* MnLuF₇ [P2₁/m]: r2SCAN+U valence-band hole effective mass at an angle of 2° to c 12 m_0, effective mass of holes in the b direction 13 m_0, m_h* (2° from a*) 17 m_0